crystal & space group & system & theory & remark & average in-plane stress (tensile positive) [GPa] \\
\hline
In2N5Sc2Y & Cm & -3% equibiaxial strain in (001), other strain components zero & PBE & - & -14.86 \\
Ba2Cu2PSb & P-6m2 & +1% (0001) biaxial strain & PBEsol & - & 1.067 \\
ordered Sn1.5Ge1.5N4 & Pm & -2.25% equibiaxial strain in (001), other strain components zero & PBEsol & - & -5.880 \\
t-HfO2 & - & -1% (001) biaxial strain & PBEsol & - & -6.379 \\
CoCu2Ti & P4mm & +1.5% equibiaxial strain in (001), other strain components zero & PBE & doubtful & 5.159 \\
Ge5SiN8 & I-4 & +1% biaxial strain in the (001) plane, other dimensions held & PBEsol & - & 4.365 \\
Cd3MgO8Sn2 & Pm & -2% (100) biaxial strain & PBEsol & - & -5.086 \\
Cd3SSeTe & P3m1 & -3% (11-20) biaxial strain & PBEsol & - & -2.183 \\
Pb3S5SeSn3 & Cm & -3% (001) biaxial strain & PET-OMat-S (machine-learned potential) & - & -1.996 \\
ordered GaAs0.25Sb0.75 & R3m & +1.5% (0001) biaxial strain & PBE+D3(BJ) & - & 1.637 \\
CuZnCr4O8 & I-4m2 & +3.6% biaxial strain in the (100) plane, other dimensions held & PBEsol & doubtful & 12.95 \\
Co2SiO4 & Fd-3m & +3% biaxial strain in the (001) plane & PBE & doubtful & 7.944 \\
NbPt3S6Se2 & P2/m & -3% equibiaxial strain in (100), other strain components zero & PBE+D3(BJ) & - & -5.275 \\
Ba3HfTi2O9 & Pmm2 & +1.6% biaxial strain in the (001) plane & r2SCAN & - & 5.157 \\
FeTi2S4 & C2/m & +3% biaxial strain in the (001) plane & PBEsol & - & 6.794 \\
Co4MnP4W3 & Pm & +0.8% (010) biaxial strain & PBEsol & doubtful & 2.291 \\
Ge2SiN4 & Cc & -1.5% biaxial strain in the (001) plane & PBEsol & - & -6.972 \\
Ga2Ge2Te5 & P-3m1 & -1.5% (0001) biaxial strain & rev-vdW-DF2 & - & -1.201 \\
In2GaSb3 & P3m1 & +3% biaxial strain in the (0001) plane & PBEsol & - & 2.471 \\
cuprite Cu2O & - & +2.4% equibiaxial strain in (111), other strain components zero & PBEsol & - & 5.713 \\
Hf3Nb2O10 & I4/mmm & -2.4% (001) biaxial strain & PBEsol & - & -15.61 \\
ordered SnSe0.25Te0.75 & P4/mmm & -3% (001) biaxial strain & PBE & - & -4.287 \\
Co2Ta & Fd-3m & +1% (111) biaxial strain & PBEsol & doubtful & 4.977 \\
In2NAs & Pmn21 & +1.2% biaxial strain in the (001) plane & PW91 & - & 1.460 \\